Calculated properties

monoclinic TiVGeSi3 (C2, no. 5) by DFT (r2SCAN) => electron-phonon coupling strength λ 0.224, average distance an electron travels between collisions at 300 K 14.61 nm
Pd (Fm-3m), -0.8% biaxial strain in the (110) plane by DFT (r2SCAN) => electron-phonon coupling strength λ 0.387, average distance an electron travels between collisions at 300 K 7.826 nm